compound & space group & case & method & result \\
\hline
ThNF & R-3m, rhombohedral & point defect F_{i}, in the growth limit that most favours this defect & r2SCAN with HSE06 band edges & formation energy with Fermi level at valence band top (charge 0) 2.67 eV; formation energy with Fermi level at valence band top (charge -1) 2.71 eV \\
Zn2Si2SbAs3(11-1) slab & C2, monoclinic & top layer ZnSiSbAs, then ZnAs, from the bulk band edges & HSE06 & electron affinity 3.81 eV \\